SiC (silicon carbide) (P6₃mc, no. 186), γ-line for a rigid shift of 1/3[21̄1̄0] on the (0001) plane, 4H polytype, shuffle set, 3% tensile strain normal to the slip plane, work against the constant normal stress included by r²SCAN (remark: not checked against measurements) -> unstable stacking-fault energy, also relaxed sideways 3857 mJ/m², normalized displacement at the GSFE curve maximum, with sideways relaxation also allowed 0.5
SiCH₃(ads) → CH₃(ads) + Si(ads) on Si-terminated Mo₃Si(110) by r²SCAN+rVV10//rev-vdW-DF2 (remark: not checked against measurements) -> reaction energy with each species adsorbed separately 0.20 eV
Ge DB backed by three O atoms near the Ge(001)/GeO₂ interface, 3.7 Å into the amorphous GeO2 from interface 2, total charge 0, reaction: Ge-H + H′2 → Ge-H′ + HH′ by HSE06 + transition-state theory with a kT/h prefactor (remark: one path at one site in one model; not checked against measurements) -> log10(k_f/s⁻¹) with zero-point energy correction at 125 °C -28.7, log10(k_f/s⁻¹) with zero-point energy correction at 400 °C -11.5
gas-phase dissociative ionization e⁻ + ZrCl4(thf) → ZrCl4 + THF⁺ + 2 e⁻, thf: tetrahydrofuran by ωB97M-V//ωB97X-D3(BJ) (remark: not checked against measurements) -> 0 K thermochemical limit for the reaction 10.20 eV
Ca-doped polar orthorhombic HfO₂ (Pca2₁) with Ca on 3.12% of cation sites and charge-compensating vacancies on 1.56% of O sites, (111) thin film, in-plane biaxial strain +1%, one Hf₃₁CaO₆₃ quasirandom supercell, homogeneous ferroelectric switching with the path passing through the tetragonal polymorph by PBEsol (remark: not checked against measurements; the tetragonal structure is no minimum here, so the path may pass by others) -> ferroelectric switching energy barrier 56.8 meV per formula unit, energy difference between the reversed and initial states at fixed dopant positions 12.4 meV per formula unit, P_s = ΔP/2 along the c axis 47.8 μC/cm2
HfO₂-on-SiO₂ dielectric stack on the (001) surface of silicon, Si atom (bonded to 1 O at 1.64 Å and 3 Si at 2.43 to 2.56 Å; 1.5 Å from the defect's centre; 0.1 Å into the Si from the Si/SiO2 interface at the channel's lower face) at an O vacancy (charge 0; 1.3 Å into the amorphous SiO2 from the Si/SiO2 interface at the channel's lower face) in a stack by r²SCAN ΔSCF on HSE06 geometries (remark: atoms' shifts narrowly missed their lab check; one small model of the interface; the frozen core made Si's shifts 12% too large in test molecules) -> Si 2p binding energy shift with respect to the average in the interior of defect-free silicon 1.42 eV
amorphous InGaZnO₄ with 6.9×10¹⁴ OH/cm², reaction O-AlMe2* + H2O → O-AlMe(OH)* + CH4 (co-reactant's ligand exchange; following O-H* + AlMe3 → O-AlMe2* + CH4; the grafted Al is bonded to one O and one OH of the surface), A = 1.16 nm² per surface cell by r²SCAN+rVV10 (remark: one patch of a glass that a learned potential made; other bonds change too) -> d(Al–O) at the TS (bond formed) 1.76 angstrom, d(H–O) at the TS (bond formed) 0.98 angstrom, d(H–C) at the TS (bond formed) 1.41 angstrom, transition-state interatomic distance of the O–H bond broken in the reaction, smaller of two values 1.25 angstrom, TS bond length of the longer of the two O–H bonds that are cleaved 1.93 angstrom, R(Al-C) in the transition-state geometry, bond broken 2.12 angstrom
single Ni vacancy at the mixed Al/Ni-terminated NiAl(211) surface (CsCl type), unreconstructed surface by PBEsol (remark: the same calculation in r2SCAN missed its lab check on pure metals' adatoms; a lower path may exist) -> energy barrier to migration at right angles to [011̄] 2.39 eV, E_f + E_m, diffusion ⊥ [011̄], stoichiometric, 300 °C 2.56 eV
reaction cyclo[C(CH(CH3)2)CHCH2C(CH3)CHCH]* → cymene* + H* on Ru(10-11), cymene: p-cymene by RPBE//rev-vdW-DF2 (remark: not checked against measurements) -> reaction energy with each species adsorbed separately -0.75 eV
gas-phase reaction InH2(OEt) → InH + EtOH by transition-state theory on PBE0-D3(BJ) (remark: not checked against measurements) -> log10 k_uni (s⁻¹) in the high-pressure limit at 200 °C -5.8, log10 k_uni (s⁻¹) in the high-pressure limit at 300 °C -2.5, log10 k_uni (s⁻¹) in the high-pressure limit at 400 °C -0.2
amorphous SiO₂ with 4.1 OH per 100 Å² of surface, reaction O-H* + HfCl4 → O-HfCl3* + HCl at a full inhibitor layer of dichlorodimethylsilane (bound by SiMe2Cl2 + H* → SiC2H6Cl* + HCl; 2.8 per nm²), A = 1.45 nm² per cell by rev-vdW-DF2//r²SCAN+rVV10 (remark: not checked against measurements; one patch of a glass that a learned potential made; the slab has a lower form) -> saddle-point energy relative to the isolated reactants 0.36 eV, activation barrier from the adsorbed state 0.74 eV, change in transition-state energy on inhibition, inhibited minus uninhibited, most favourable site on each surface 0.83 eV, energy change of reaction from isolated reactants to adsorbed products 0.01 eV, ΔE, separated reactants → separated products 0.40 eV
alpha-beryllium oxide, substitutional fluorine impurity at the oxygen site (FO), energetically preferred configuration in each charge state by DD-r²SCAN (remark: not checked against measurements) -> lowest principal value of the elastic dipole tensor for q = +1, E_F = E_VBM (positive = expansive) 0.8 eV, second-largest principal value of the elastic dipole tensor P_ij at q = +1 with the Fermi level at the valence band edge (positive sign for expansion) 0.8 eV, maximum eigenvalue of the elastic dipole tensor P_ij for q = +1 and E_F = E_VBM (positive = expansive) 6.8 eV
amorphous In-Ga-Zn oxide (In:Ga:Zn = 2:2:1), O atom (bonded to 1 In, 2 Ga and 1 Zn; 2.52 Å from the defect) at interstitial H (charge +1; as a hydroxyl; nearest metals Ga at 2.4 Å, In at 2.5 Å, Ga at 2.5 Å, Zn at 2.6 Å and Ga at 2.9 Å) by r²SCAN (remark: not checked against measurements; a learned potential made the glass; without the cell's charged background, about 0.2 eV higher per unit of positive charge; with the core hole its sign may differ) -> initial-state ΔBE(O 1s) vs. the O mean in the defect-free film 0.24 eV, initial-state ΔBE(O 1s) vs. the same atom without the defect 0.22 eV
amorphous multicomponent oxide with In, Ga and Zn cations in a mole ratio of 1:1:4, Ga atom (bonded to 4 O; 3.13 Å from the defect) at an O vacancy holding one H (charge -1; as H on metal; the missing O was bonded to 1 In, 1 Ga and 2 Zn; nearest metals Zn at 1.6 Å, In at 1.6 Å, Zn at 2.1 Å, Zn at 2.4 Å and Ga at 2.9 Å) by r²SCAN (remark: such values missed their lab check; a learned potential made the glass; it may ionize in a larger cell; metals trap two of the electrons, and in HSE06 such forms are almost never as stable as charge +1) -> C_Q(⁷¹Ga) 7.7 MHz, asymmetry parameter of the nuclear quadrupole interaction 0.37
cyclo-C(CHCH)CHCHCHCH adsorbed on Rh(211) by RPBE//rev-vdW-DF2 (remark: the same calculation in rev-vdW-DF2 missed its lab check) -> formation energy relative to CH₄(g) and H₂(g) 8.32 eV
the gas-phase oxidative addition Mo(CO)5 + HI → MoHI(CO)5 by ωB97X-D3(BJ) -> change in entropy from reactants to products at 298 K and 1 bar -138.8 J/(mol K), ZPE contribution to the enthalpy of reaction 7.3 kJ mol⁻¹
monoclinic HfO₂(010) sandwiched between W(110) electrodes with 5.6 additional O atoms/nm², W atom (bonded to 3 O at 2.11 to 2.46 Å and 7 W at 2.65 to 3.23 Å; in the electrode's outer plane) in a stack by r²SCAN ΔSCF (remark: atoms' shifts narrowly missed their lab check; one small model of the interface) -> W 4f7/2 BE (vs. E_F, calibrated to one measured line) 31.68 eV, W 4f core-level shift relative to the mean binding energy inside the electrode 0.58 eV
amorphous Al₂O₃ with 7.2 OH per 100 Å² of surface, reaction O-H* + Ru(EtCp)2 → O-Ru(EtCp)* + EtCpH (Ru(EtCp)2 = bis(ethylcyclopentadienyl)ruthenium) at a full inhibitor layer of aniline (bound by aniline + OH* → C6H6N* + H2O; 4.5 per nm²), less one molecule per cell,, A = 1.11 nm² per cell by r²SCAN+rVV10 (remark: not checked against measurements; a surface atom is drawn up, over an unknown barrier; from a constrained structure, not a true saddle; one patch of a glass that a learned potential made; the slab has a lower form) -> saddle-point energy relative to the isolated reactants 4.03 eV, change in transition-state energy on inhibition, inhibited minus uninhibited, most favourable site on each surface 3.16 eV
beta-silicon nitride, substitutional osmium impurity at the silicon site (OsSi), spin state with total moment 0 μB for defect charge -2 and 1 μB for defect charge -3 by r²SCAN (remark: one charge is never the lowest (negative U); the spin is unsure; such energies were too low in their lab check) -> vertical transition energy for radiative electron capture, initial charge state -2 0.66 eV, optical ionization energy (vertical) for electron detrapping from charge -3 2.68 eV, vertical PL energy, valence band hole captured by the defect at q = -3 2.31 eV, vertical hole photoionization energy of the defect in charge state -2 4.33 eV
V_O near the interface of amorphous HfO₂ deposited on monolayer WS₂, interface 1, depth 6.1 Å into a-HfO₂, 3 hafnium neighbors by TASK (remark: one site in one model; one charge is only metastable; the same calculation in HSE06 missed its lab check) -> trap level E_t(+1/0) measured from E_V of the WS₂ monolayer 2.90 eV
2×1-reconstructed (100) face of germanium with one hydrogen atom chemisorbed on every dimer atom, band of the twist of CH2 bonded to C and N (3 modes per cell) at the reacting site after the step Ge-H* + Hf(NEtMe)4 → Ge-Hf(NEtMe)3* + HNEtMe, in-plane cell area of 1.3 nm² by r²SCAN+rVV10 (remark: not checked against measurements; this method's intensities are noisy on Si and Ge, and weak ones by twofold or more; the product may have lower forms) -> IR intensity per cell from the dynamic dipole normal to the surface 3.3 km/mol
an isolated pair of neutral Sc and La atoms, lowest electronic state found, spin-unrestricted by scalar-relativistic r²SCAN -> total spin squared ⟨S²⟩ at an interatomic distance of 1.3 Å 6.02, total spin squared ⟨S²⟩ at an interatomic distance of 1.4 Å 6.01, total spin squared ⟨S²⟩ at an interatomic distance of 1.5 Å 6.01, total spin squared ⟨S²⟩ at an interatomic distance of 1.6 Å 6.01, total spin squared ⟨S²⟩ at an interatomic distance of 1.8 Å 6.02, total spin squared ⟨S²⟩ at an interatomic distance of 2 Å 0.00
Pd₂B (Pnnm, no. 58), orientation-averaged, single crystal, diffuse surface scattering (p = 0) by r²SCAN + spin-orbit coupling + a Boltzmann size-effect model (remark: not checked against measurements; its bulk resistivity comes from a calculation that missed its lab check) -> film resistivity ρ at t = 5 nm, T = 295 K 28.5 uOhm cm, film resistivity ρ at t = 10 nm, T = 295 K 21.3 uOhm cm, film resistivity ρ at t = 20 nm, T = 295 K 17.4 uOhm cm, film resistivity ρ at t = 50 nm, T = 295 K 15.1 uOhm cm
gaseous SiH(CH3)2(NHNH2) by ωB97X-D3(BJ) -> electric dipole magnitude 1.72 D
loss of H⁺ from the neutral complex [Si(C₂O₄)₂(H₂O)₂] to give [Si(C₂O₄)₂(OH)(H₂O)]⁻ in water, ligand, in any protonation state: oxalate by ωB97M-V/SMD//B3LYP-D4 with 12 explicit outer waters plus a DLPNO-CCSD(T) correction found without them (remark: the same calculation in ωB97M-V/SMD missed its lab check; the method's mean absolute error on like measurements is 1.9 log units) -> −log K_a at 25 °C 3.0
bimolecular oxidative-addition reaction between RhCl(PF₃)(g) and H₂(g) producing RhH₂Cl(PF₃)(g) by ωB97X-D3(BJ) -> change in entropy from reactants to products at 298 K and 1 bar -119.5 J/(mol K), ZPE contribution to the enthalpy of reaction 16.2 kJ mol⁻¹
the gas-phase protolysis TaF5 + (CH3)3CNH2 → Ta((CH3)3CNH)F4 + HF by transition-state theory with Eckart tunneling on ωB97M-V//ωB97X-D3(BJ) (remark: this method missed its lab check on rates; the pair may be trapped as a complex) -> log10 of the ratio of reaction rate to collision rate at 100 °C in the high-pressure limit -10.5, log10 of the ratio of reaction rate to collision rate at 200 °C in the high-pressure limit -9.3, log10 of the ratio of reaction rate to collision rate at 300 °C in the high-pressure limit -8.5, log10 of the ratio of reaction rate to collision rate at 400 °C in the high-pressure limit -7.9
amorphous multicomponent oxide with In, Ga and Zn cations in a mole ratio of 5:1:3, hydroxyl's O at interstitial H (charge +1) by r²SCAN with a full core hole (remark: such values missed their lab check; a learned potential made the glass; some sites aren't minima in HSE06; some sites include a lasting rearrangement of the glass) -> defect-induced shift of the O K-edge XANES centroid for the same atom (mean of 16 sites) 0.97 eV, ΔE_centroid (O K-edge XAS, same atom with defect minus without, min over 16 sites) 0.31 eV, highest value over 16 sites of the oxygen K-edge X-ray absorption centroid shift, referenced to the same atom without the defect 1.27 eV, variability (1 SD) of the shift in the intensity-weighted mean energy of the O K-edge absorption across 16 sites 0.25 eV, site-averaged oxygen K-edge X-ray absorption centroid shift (6 sites bonded to 2 indium and 1 zinc atoms, each referenced to the same atom without the defect) 0.78 eV, shift of the centroid of the O K-edge absorption (relative to the same atom without the defect, mean over the 5 sites where it's bonded to 3 In) 1.12 eV
a-Ga₂O₃ containing one excess H2O as molecular water or two hydroxyls, charge 0, as two hydroxyls, with O bonded to Ga at 1.89 Å, Ga at 1.92 Å, and O bonded to Ga at 1.93 Å, Ga at 2.14 Å by r²SCAN (remark: a learned potential made the glass) -> highest harmonic vibrational frequency of the defect atoms (host fixed) 3600 cm-1, ⟨q_Bader⟩ of those O atoms -1.33 e
B2 RhTi by r²SCAN (remark: not checked against measurements; the lattice has imaginary phonons at 295 K in one or more functionals) -> contribution of open sheets to the total Fermi surface area 76 %, S_e,closed/S_FS (area ratio, closed electron pockets to total Fermi surface) 24 %
Si(100)-p(2×2) (clean, buckled dimers), O atom (bonded to C; 4.1 Å above the adsorbate-free surface's top heavy atom) of intact adsorbed Mo(CO)6, surface concentration Γ = 0.85 nm⁻² by PBEsol ΔSCF on r²SCAN+rVV10 geometries (remark: its lab check passed, but had no case like this; at best metastable, as a reacted form is lower; less sure, as electrons probably drifted into a level that the hole pulls down) -> oxygen 1s ionisation energy referred to the adsorbate-free surface's vacuum level after calibration against a single measured line 538.83 eV
non-crystalline ZrSiO₄, reaction Si-O + H2O → Si-OH + H-O of one molecule with one Si-O bond, at one 1.62 Å bond picked for a low product, with the attacked Si bonded to 4 O, and the leaving O to 1 Si and 2 Zr at angles of 90° and 171° to the bond, at the transition state by r²SCAN+rVV10 (remark: a learned potential made the glass; other bonds change too; the attacked bond doesn't fully break; a higher saddle may lie on the way) -> imaginary wavenumber ν̃‡ with the spectator glass atoms fixed 403 cm-1, Si–O distance (attacked atom to leaving atom) 1.66 angstrom, separation between the Si under attack and the incoming molecule's O 2.96 angstrom, distance d(O–H) between the molecule's O and the H being transferred 1.58 angstrom, leaving O–transferred H separation 1.01 angstrom